Relaxed structures from a DFT study of V on Si's site at the C core of the Frank partial of vacancy type in SiC (P63mc)

They can include metastable forms and reference structures, such as a clean host or a free molecule. Learned potentials proposed many of the starting structures, and made any amorphous part.

The defect in the dipole's cell (C360Si359V, charge +1), relaxed in r2SCAN:
720
Lattice="15.9459 -19.0004 0.0069 16.0182 19.0004 0.1043 0 0 12.3107" pbc="T T T"
Si 21.263 -10.878 0.045
C 15.936 -9.073 0.032
Si 19.473 -8.431 0.05
C 14.196 -6.488 0.049
C 21.252 -8.993 0.053
C 19.481 -6.545 0.071
Si 15.983 -5.93 0.067
Si 21.236 -5.863 0.075
C 16.03 -4.059 0.102
C 21.253 -3.998 0.094
C 10.709 -3.713 0.063
Si 17.795 -3.437 0.108
Si 12.551 -3.34 0.099
C 17.871 -1.564 0.148
Si 21.358 -0.913 0.15
C 8.986 2.877 0.115
Si 10.742 3.757 0.147
Si 21.248 3.989 0.146
Si 16.033 4.057 0.149
C 10.69 5.61 0.113
Si 7.119 5.761 0.066
C 21.275 5.85 0.106
C 16.01 5.93 0.121
Si 12.461 6.38 0.116
Si 17.771 6.57 0.114
C 7.127 7.662 0.064
C 12.469 8.256 0.095
C 17.768 8.463 0.091
Si 10.662 8.688 0.085
Si 15.992 9.078 0.091
C 10.664 10.566 0.065
C 12.687 -1.512 0.179
Si 10.979 -0.875 0.217
Si 16.132 -0.935 0.157
C 16.122 0.93 0.188
Si 14.388 1.551 0.2
Si 19.538 1.551 0.219
C 14.292 3.41 0.157
C 19.491 3.421 0.154
C 11.04 0.917 0.276
C 21.274 0.916 0.301
Si 9.233 1.047 0.346
V 6.482 0.277 1.149
C 25.259 0.461 1.347
C 7.998 -3.339 1.418
Si 4.465 -2.318 1.433
C 4.52 -0.378 1.395
Si 0.791 0.326 1.434
C 16.785 -16.751 1.475
C 18.618 -14.197 1.525
C 13.233 -14.037 1.503
Si 15.03 -13.487 1.516
C 15.042 -11.569 1.544
C 9.731 -11.1 1.519
Si 13.286 -10.823 1.537
C 7.945 -8.39 1.503
Si 11.515 -8.15 1.539
C 6.164 -5.683 1.481
Si 7.971 -5.249 1.468
C 2.634 -2.907 1.452
Si 24.228 -1.102 1.54
C 30.896 -0.305 1.541
Si 27.186 0.532 1.481
C 6.369 2.368 1.507
Si 2.662 2.883 1.478
Si 20.402 -13.506 1.554
C 20.401 -11.582 1.576
Si 18.606 -10.992 1.564
C 18.598 -9.094 1.582
C 13.266 -8.93 1.555
C 23.925 -8.743 1.601
Si 16.829 -8.455 1.577
Si 22.118 -8.302 1.597
C 16.844 -6.566 1.603
C 22.118 -6.435 1.61
C 11.52 -6.266 1.556
Si 18.61 -5.935 1.613
Si 13.341 -5.834 1.59
Si 23.866 -5.708 1.601
C 18.646 -4.063 1.641
C 13.396 -3.983 1.634
C 23.844 -3.889 1.598
Si 15.183 -3.419 1.646
Si 20.397 -3.403 1.641
Si 9.816 -3.025 1.601
Si 25.498 -2.974 1.593
C 29.112 -2.932 1.568
C 27.366 2.521 1.565
Si 29.187 3.027 1.578
Si 8.043 3.351 1.634
Si 23.877 3.799 1.577
C 8.037 5.241 1.618
C 23.932 5.646 1.589
Si 25.754 6.002 1.603
Si 9.782 6.111 1.644
Si 20.415 6.506 1.643
C 9.799 7.989 1.627
Si 7.983 8.382 1.606
C 15.123 8.423 1.634
C 20.417 8.389 1.622
Si 23.994 8.718 1.61
Si 13.331 8.944 1.63
Si 18.655 9.074 1.626
C 13.32 10.843 1.608
C 18.642 10.974 1.608
Si 11.512 11.302 1.602
Si 22.201 11.405 1.604
Si 16.858 11.632 1.605
C 11.497 13.216 1.59
C 16.843 13.555 1.586
Si 13.218 14.09 1.582
Si 18.639 14.168 1.58
Si 14.974 16.756 1.558
C 15.272 -1.553 1.693
C 20.489 -1.543 1.682
Si 13.546 -0.916 1.715
Si 18.731 -0.937 1.691
C 13.558 0.926 1.746
C 18.693 0.928 1.748
Si 16.957 1.562 1.726
C 11.676 3.322 1.698
C 16.894 3.438 1.692
C 22.092 3.359 1.689
Si 13.412 3.992 1.691
Si 18.641 4.055 1.688
C 13.371 5.842 1.66
C 18.64 5.931 1.657
Si 15.127 6.537 1.656
C 9.909 -1.179 1.764
Si 11.822 1.51 1.795
Si 22.167 1.514 1.879
C 8.692 -0.087 2.004
C 7.281 -0.618 2.611
Si 24.478 1.275 2.833
Si 7.179 -2.58 2.928
Si 3.557 0.307 2.932
C 14.041 -16.691 3.008
Si 15.872 -16.096 3.019
Si 12.381 -13.298 3.046
Si 8.848 -7.859 3.043
C 8.834 -5.958 3.023
Si 5.309 -4.967 3.015
C 5.345 -3.016 2.982
C 1.715 -0.323 2.965
C 28.061 -0.269 3.043
C 3.589 2.241 3.006
Si 5.397 2.941 3.041
C 15.913 -14.171 3.051
Si 17.71 -13.552 3.067
C 17.717 -11.634 3.096
C 12.384 -11.384 3.072
Si 15.941 -10.968 3.089
Si 21.263 -10.878 3.124
Si 10.637 -10.572 3.061
C 15.935 -9.073 3.109
C 21.252 -8.992 3.131
C 10.601 -8.68 3.072
Si 14.178 -8.366 3.101
Si 19.473 -8.431 3.127
Si 24.799 -8.037 3.142
C 14.196 -6.488 3.126
C 19.481 -6.544 3.149
C 24.801 -6.167 3.139
Si 15.983 -5.929 3.144
Si 10.661 -5.577 3.094
Si 26.522 -5.265 3.135
C 10.705 -3.707 3.14
Si 22.992 -3.315 3.137
C 26.494 -3.336 3.129
Si 28.159 -2.332 3.102
C 23.155 -1.419 3.111
Si 29.96 0.357 3.077
C 24.698 3.093 3.095
Si 26.543 3.325 3.113
C 5.379 4.891 3.09
C 26.601 5.247 3.137
Si 7.117 5.761 3.147
Si 23.074 6.327 3.14
C 7.127 7.662 3.143
C 23.076 8.202 3.147
C 10.664 10.566 3.144
C 21.303 10.842 3.146
C 15.975 10.981 3.148
Si 14.175 11.553 3.143
Si 19.537 11.58 3.144
C 14.148 13.495 3.124
C 19.527 13.501 3.124
Si 15.929 14.187 3.121
C 15.905 16.117 3.1
Si 17.727 16.749 3.09
Si 21.236 -5.863 3.152
C 16.03 -4.059 3.179
C 21.253 -3.998 3.172
Si 17.794 -3.437 3.186
Si 12.547 -3.339 3.175
C 17.87 -1.564 3.225
C 12.67 -1.51 3.248
Si 16.13 -0.935 3.233
Si 21.358 -0.913 3.227
C 8.979 2.872 3.191
C 14.291 3.409 3.234
C 19.491 3.421 3.231
Si 10.734 3.754 3.225
Si 21.248 3.989 3.223
Si 16.032 4.057 3.227
C 10.688 5.609 3.191
C 21.275 5.85 3.184
C 16.009 5.93 3.199
Si 12.46 6.379 3.194
Si 17.77 6.57 3.192
C 12.469 8.255 3.173
C 17.768 8.462 3.169
Si 10.662 8.687 3.164
Si 21.321 8.951 3.157
Si 15.992 9.078 3.169
Si 10.956 -0.877 3.294
C 11.01 0.911 3.346
C 16.12 0.93 3.264
Si 14.385 1.551 3.275
Si 19.539 1.551 3.296
C 21.275 0.916 3.379
Si 9.194 1.032 3.45
Si 6.282 0.267 4.325
C 4.469 -0.358 4.443
C 25.259 0.461 4.425
Si 7.971 -5.246 4.548
C 7.998 -3.338 4.497
C 2.626 -2.904 4.528
Si 4.449 -2.314 4.509
Si 0.783 0.326 4.512
C 16.782 -16.752 4.553
C 18.616 -14.197 4.603
C 13.233 -14.037 4.581
Si 15.03 -13.487 4.594
Si 20.4 -13.505 4.633
C 15.042 -11.569 4.622
C 9.731 -11.1 4.597
Si 18.605 -10.991 4.642
Si 13.285 -10.823 4.615
C 13.266 -8.93 4.632
C 7.945 -8.391 4.581
Si 11.515 -8.149 4.616
C 11.519 -6.265 4.633
C 6.164 -5.683 4.56
C 29.111 -2.933 4.646
Si 24.228 -1.102 4.618
C 30.892 -0.306 4.62
Si 27.186 0.532 4.559
C 6.336 2.294 4.563
C 27.366 2.521 4.642
Si 2.659 2.882 4.554
Si 14.971 16.755 4.636
C 20.4 -11.581 4.656
C 18.597 -9.093 4.66
C 23.925 -8.744 4.68
Si 16.829 -8.455 4.655
Si 22.118 -8.302 4.675
C 16.844 -6.566 4.68
C 22.118 -6.435 4.688
Si 18.61 -5.935 4.691
Si 13.34 -5.833 4.666
Si 23.866 -5.709 4.679
C 18.646 -4.063 4.718
C 13.395 -3.982 4.71
C 23.844 -3.889 4.676
Si 15.182 -3.418 4.722
Si 20.397 -3.403 4.719
Si 9.816 -3.019 4.686
Si 25.498 -2.975 4.671
Si 29.187 3.027 4.656
Si 8.033 3.317 4.709
Si 23.877 3.799 4.655
C 8.027 5.223 4.696
C 23.932 5.646 4.667
C 13.37 5.84 4.737
C 18.64 5.93 4.735
Si 25.754 6.002 4.68
Si 9.778 6.104 4.722
Si 15.126 6.537 4.734
Si 20.414 6.506 4.721
C 9.797 7.984 4.705
Si 7.983 8.38 4.684
C 15.123 8.422 4.712
C 20.417 8.389 4.7
Si 23.994 8.718 4.688
Si 13.33 8.944 4.708
Si 18.655 9.074 4.704
C 13.32 10.842 4.686
C 18.641 10.974 4.686
Si 11.512 11.301 4.68
Si 22.201 11.405 4.683
Si 16.857 11.632 4.683
C 11.497 13.216 4.668
C 16.841 13.555 4.663
Si 13.218 14.089 4.66
Si 18.636 14.169 4.658
C 15.267 -1.553 4.767
C 20.489 -1.543 4.759
Si 13.54 -0.916 4.788
Si 18.731 -0.937 4.768
C 13.553 0.925 4.818
C 18.693 0.928 4.824
Si 16.957 1.562 4.802
C 11.674 3.318 4.772
C 16.894 3.438 4.769
C 22.092 3.359 4.767
Si 13.409 3.99 4.767
Si 18.641 4.055 4.766
C 9.932 -1.182 4.868
Si 11.812 1.503 4.865
Si 22.166 1.514 4.957
C 8.747 -0.072 5.102
C 7.27 -0.56 5.653
Si 24.478 1.275 5.911
Si 7.173 -2.517 5.98
C 1.712 -0.325 6.043
Si 3.547 0.309 6.014
C 14.041 -16.691 6.087
Si 15.871 -16.096 6.097
C 15.913 -14.172 6.129
Si 17.71 -13.553 6.145
Si 12.381 -13.298 6.124
C 12.384 -11.384 6.15
Si 10.637 -10.572 6.139
C 10.601 -8.679 6.149
Si 8.848 -7.857 6.12
C 8.835 -5.956 6.101
Si 5.311 -4.955 6.09
C 5.343 -3.006 6.053
C 28.061 -0.269 6.121
C 3.581 2.239 6.087
Si 5.391 2.919 6.115
C 17.717 -11.635 6.174
Si 15.941 -10.968 6.167
Si 21.264 -10.879 6.202
C 15.935 -9.073 6.187
C 21.252 -8.993 6.209
Si 14.179 -8.366 6.178
Si 19.473 -8.432 6.205
Si 24.799 -8.037 6.219
C 14.196 -6.488 6.203
C 19.481 -6.545 6.227
C 24.801 -6.168 6.217
Si 15.983 -5.929 6.221
Si 21.236 -5.864 6.23
Si 10.663 -5.577 6.172
Si 26.522 -5.266 6.213
C 21.253 -3.998 6.249
C 10.708 -3.709 6.218
Si 22.991 -3.315 6.214
C 26.494 -3.336 6.207
Si 28.159 -2.332 6.18
C 23.154 -1.419 6.189
Si 29.959 0.356 6.156
C 24.698 3.093 6.173
Si 26.543 3.325 6.191
C 5.38 4.876 6.162
C 26.601 5.247 6.215
Si 7.116 5.753 6.223
Si 23.074 6.327 6.218
C 7.127 7.657 6.22
C 23.076 8.202 6.225
C 17.768 8.462 6.247
Si 10.661 8.685 6.241
Si 21.32 8.952 6.235
Si 15.992 9.078 6.246
C 10.664 10.565 6.221
C 21.303 10.843 6.224
C 15.974 10.981 6.226
Si 14.175 11.553 6.221
Si 19.537 11.582 6.221
C 14.148 13.495 6.202
C 19.528 13.504 6.201
Si 15.928 14.187 6.199
C 15.903 16.117 6.178
Si 17.724 16.749 6.169
C 16.03 -4.059 6.255
Si 17.795 -3.437 6.262
Si 12.55 -3.338 6.253
C 17.87 -1.564 6.3
C 12.684 -1.511 6.332
Si 16.13 -0.935 6.308
Si 21.357 -0.913 6.305
C 16.119 0.93 6.339
Si 14.385 1.55 6.349
C 8.983 2.867 6.27
C 14.291 3.409 6.31
C 19.491 3.421 6.309
Si 10.733 3.75 6.301
Si 21.248 3.989 6.301
Si 16.032 4.056 6.303
C 10.688 5.606 6.268
C 21.275 5.85 6.262
C 16.009 5.929 6.276
Si 12.459 6.378 6.271
Si 17.77 6.57 6.27
C 12.469 8.255 6.251
Si 10.975 -0.873 6.378
C 11.033 0.916 6.433
Si 19.538 1.551 6.374
C 21.274 0.916 6.457
Si 9.218 1.03 6.532
Si 6.337 0.242 7.38
C 4.488 -0.356 7.512
C 25.259 0.461 7.503
C 16.782 -16.752 7.632
C 6.165 -5.677 7.635
Si 7.97 -5.231 7.619
C 7.998 -3.32 7.561
C 2.628 -2.902 7.606
Si 4.453 -2.309 7.581
Si 0.786 0.325 7.591
Si 27.186 0.532 7.637
C 6.345 2.289 7.64
Si 2.658 2.882 7.633
C 18.617 -14.199 7.681
C 13.233 -14.037 7.659
Si 15.03 -13.487 7.672
Si 20.403 -13.513 7.708
C 15.042 -11.569 7.7
C 20.401 -11.586 7.732
C 9.731 -11.099 7.675
Si 18.606 -10.994 7.72
Si 13.286 -10.823 7.693
C 18.598 -9.095 7.737
C 13.266 -8.93 7.71
Si 16.83 -8.456 7.733
C 7.945 -8.39 7.658
Si 11.515 -8.15 7.694
C 11.521 -6.267 7.71
Si 13.341 -5.834 7.744
Si 25.498 -2.975 7.749
C 29.111 -2.932 7.724
Si 24.227 -1.103 7.695
C 30.894 -0.306 7.699
C 27.366 2.521 7.72
Si 29.187 3.027 7.734
Si 23.877 3.799 7.733
C 23.932 5.646 7.745
C 11.497 13.216 7.746
C 16.842 13.555 7.741
Si 13.218 14.089 7.738
Si 18.638 14.171 7.735
Si 14.972 16.755 7.715
C 23.925 -8.745 7.757
Si 22.119 -8.302 7.752
C 16.844 -6.566 7.758
C 22.118 -6.435 7.766
Si 18.61 -5.935 7.768
Si 23.866 -5.709 7.757
C 18.645 -4.063 7.796
C 13.399 -3.984 7.787
C 23.844 -3.889 7.754
Si 15.184 -3.419 7.8
Si 20.396 -3.403 7.796
Si 9.818 -3.018 7.761
C 15.277 -1.554 7.845
C 20.489 -1.543 7.837
Si 18.73 -0.937 7.845
Si 8.034 3.314 7.783
C 16.893 3.438 7.846
C 22.092 3.359 7.844
Si 13.411 3.992 7.844
Si 18.641 4.054 7.843
C 8.028 5.22 7.773
C 13.371 5.841 7.815
C 18.64 5.93 7.812
Si 25.753 6.002 7.758
Si 9.778 6.102 7.798
Si 15.127 6.537 7.811
Si 20.414 6.506 7.799
C 9.797 7.983 7.782
Si 7.983 8.379 7.761
C 15.123 8.423 7.789
C 20.417 8.389 7.778
Si 23.994 8.719 7.765
Si 13.33 8.943 7.785
Si 18.655 9.075 7.781
C 13.32 10.842 7.764
C 18.641 10.975 7.764
Si 11.512 11.301 7.758
Si 22.202 11.41 7.76
Si 16.858 11.632 7.761
C 9.945 -1.183 7.948
Si 13.554 -0.917 7.866
C 13.566 0.925 7.898
C 18.692 0.927 7.902
Si 11.832 1.509 7.942
Si 16.956 1.561 7.879
C 11.677 3.321 7.851
Si 22.166 1.514 8.034
C 8.754 -0.088 8.192
C 7.29 -0.569 8.743
Si 24.478 1.275 8.988
C 5.348 -3.005 9.129
Si 7.179 -2.52 9.056
C 1.725 -0.324 9.121
Si 3.567 0.308 9.086
C 14.042 -16.691 9.165
Si 15.872 -16.096 9.176
C 15.914 -14.172 9.207
Si 17.711 -13.553 9.223
Si 12.381 -13.297 9.202
C 12.384 -11.384 9.227
Si 15.942 -10.968 9.244
Si 10.637 -10.571 9.216
C 10.601 -8.679 9.226
Si 8.848 -7.855 9.196
C 8.835 -5.953 9.174
Si 10.664 -5.578 9.247
Si 5.313 -4.954 9.166
C 28.062 -0.269 9.2
Si 29.962 0.357 9.235
C 3.587 2.239 9.165
Si 5.398 2.915 9.187
C 5.383 4.873 9.24
Si 17.729 16.75 9.247
C 17.717 -11.636 9.252
Si 21.264 -10.88 9.278
C 15.936 -9.073 9.265
C 21.252 -8.994 9.286
Si 14.179 -8.367 9.256
Si 19.473 -8.432 9.282
Si 24.799 -8.037 9.296
C 14.196 -6.488 9.281
C 19.481 -6.545 9.304
C 24.801 -6.167 9.294
Si 15.983 -5.93 9.3
Si 21.236 -5.863 9.308
Si 26.522 -5.265 9.291
C 16.03 -4.059 9.334
C 21.253 -3.998 9.327
C 10.713 -3.713 9.292
Si 17.795 -3.437 9.341
Si 12.554 -3.34 9.329
Si 22.991 -3.315 9.292
C 26.495 -3.336 9.285
Si 28.16 -2.332 9.259
C 23.154 -1.419 9.266
C 8.988 2.868 9.348
C 24.698 3.093 9.25
Si 26.543 3.325 9.269
C 26.601 5.247 9.293
C 10.689 5.608 9.345
Si 7.117 5.753 9.298
C 21.275 5.85 9.339
Si 23.074 6.327 9.295
Si 12.461 6.379 9.349
Si 17.771 6.57 9.347
C 7.127 7.657 9.298
C 23.076 8.202 9.302
C 12.469 8.255 9.328
C 17.768 8.463 9.324
Si 10.661 8.685 9.318
Si 21.321 8.953 9.312
Si 15.992 9.079 9.324
C 10.664 10.565 9.298
C 21.304 10.845 9.301
C 15.975 10.982 9.304
Si 14.175 11.554 9.299
Si 19.538 11.583 9.299
C 14.149 13.495 9.28
C 19.53 13.506 9.278
Si 15.93 14.188 9.276
C 15.907 16.118 9.256
C 17.871 -1.564 9.38
C 12.699 -1.514 9.406
Si 10.997 -0.874 9.446
Si 16.133 -0.936 9.388
Si 21.357 -0.913 9.382
C 16.123 0.929 9.42
Si 14.39 1.55 9.429
C 14.292 3.409 9.389
C 19.491 3.421 9.387
Si 10.738 3.754 9.378
Si 21.248 3.989 9.378
Si 16.033 4.057 9.381
C 16.01 5.929 9.354
C 11.05 0.916 9.506
C 21.274 0.916 9.534
Si 19.537 1.551 9.451
Si 9.243 1.037 9.598
Si 6.353 0.257 10.464
C 8.007 -3.326 10.639
C 4.512 -0.355 10.594
C 25.259 0.461 10.58
C 16.787 -16.752 10.71
C 13.233 -14.037 10.736
Si 15.03 -13.487 10.75
C 7.945 -8.389 10.735
C 6.167 -5.678 10.712
Si 7.973 -5.237 10.696
C 2.635 -2.9 10.684
Si 4.463 -2.312 10.659
Si 0.797 0.326 10.669
Si 27.186 0.532 10.715
C 6.354 2.294 10.726
Si 2.664 2.881 10.712
C 18.619 -14.199 10.759
Si 20.403 -13.51 10.783
C 15.042 -11.569 10.778
C 20.401 -11.584 10.809
C 9.731 -11.099 10.752
Si 18.606 -10.993 10.797
Si 13.286 -10.823 10.77
C 18.598 -9.094 10.815
C 13.266 -8.93 10.788
C 23.925 -8.744 10.834
Si 16.829 -8.456 10.81
Si 22.118 -8.302 10.83
Si 11.515 -8.15 10.771
C 16.844 -6.566 10.836
C 22.118 -6.435 10.843
C 11.52 -6.267 10.788
Si 18.61 -5.935 10.846
Si 13.341 -5.834 10.822
Si 23.866 -5.709 10.834
C 23.844 -3.889 10.831
Si 9.829 -3.024 10.832
Si 25.498 -2.974 10.826
C 29.113 -2.932 10.802
Si 24.227 -1.102 10.773
C 30.901 -0.305 10.778
C 27.366 2.521 10.798
Si 29.187 3.027 10.812
Si 23.877 3.799 10.81
C 23.932 5.646 10.822
Si 25.754 6.002 10.836
Si 7.983 8.38 10.838
Si 23.994 8.719 10.842
C 13.32 10.843 10.841
C 18.642 10.975 10.841
Si 11.512 11.302 10.835
Si 22.203 11.409 10.837
Si 16.859 11.633 10.838
C 11.498 13.216 10.823
C 16.844 13.557 10.819
Si 13.219 14.09 10.815
Si 18.64 14.172 10.813
Si 14.975 16.756 10.792
C 18.646 -4.063 10.874
C 13.398 -3.983 10.867
Si 15.184 -3.419 10.879
Si 20.396 -3.403 10.874
C 15.276 -1.554 10.926
C 20.489 -1.543 10.915
Si 13.552 -0.917 10.948
Si 18.73 -0.937 10.924
Si 8.039 3.323 10.859
C 11.679 3.323 10.93
C 16.894 3.438 10.924
C 22.091 3.359 10.922
Si 13.414 3.993 10.923
Si 18.641 4.055 10.921
C 8.029 5.224 10.85
C 13.372 5.842 10.892
C 18.64 5.93 10.89
Si 9.78 6.105 10.876
Si 15.127 6.538 10.889
Si 20.414 6.506 10.876
C 9.798 7.985 10.86
C 15.124 8.423 10.867
C 20.417 8.389 10.855
Si 13.331 8.944 10.863
Si 18.655 9.075 10.859
C 9.977 -1.19 11.005
C 13.567 0.925 10.98
C 18.693 0.927 10.981
Si 11.834 1.511 11.021
Si 16.957 1.562 10.959
Si 22.166 1.514 11.112
C 8.801 -0.114 11.238
C 7.402 -0.581 11.796
Si 7.193 -2.549 12.145
Si 24.478 1.275 12.066
C 14.042 -16.691 12.242
Si 5.314 -4.958 12.244
C 5.355 -3.007 12.209
C 1.738 -0.324 12.203
Si 3.596 0.31 12.173
C 3.596 2.241 12.245
Si 15.873 -16.096 12.253
C 15.914 -14.171 12.284
Si 17.711 -13.552 12.3
Si 12.381 -13.297 12.279
C 17.717 -11.635 12.329
C 12.384 -11.384 12.305
Si 15.942 -10.968 12.322
Si 10.637 -10.572 12.294
C 10.601 -8.679 12.304
Si 14.179 -8.367 12.334
Si 8.848 -7.857 12.274
C 8.834 -5.956 12.254
Si 10.663 -5.58 12.327
Si 28.16 -2.332 12.335
C 23.155 -1.419 12.344
C 28.062 -0.269 12.276
Si 29.962 0.357 12.311
Si 5.403 2.929 12.273
C 24.698 3.093 12.328
Si 26.543 3.325 12.346
C 5.383 4.885 12.317
C 15.909 16.119 12.334
Si 17.735 16.749 12.327
Si 24.799 -8.037 12.374
C 24.801 -6.167 12.372
Si 26.522 -5.265 12.368
Si 22.991 -3.315 12.37
C 26.495 -3.336 12.362
C 26.601 5.247 12.37
Si 23.074 6.327 12.373
C 23.076 8.202 12.38
Si 21.321 8.952 12.39
C 21.304 10.843 12.378
C 15.975 10.982 12.381
Si 14.176 11.554 12.376
Si 19.538 11.582 12.376
C 14.15 13.496 12.357
C 19.531 13.505 12.356
Si 15.931 14.188 12.354
